- Cd2SSe in Cm, Cm order with 50% unlike pairs: Stillinger-Weber (force field) cell volume per atom 26.2 Å3/atom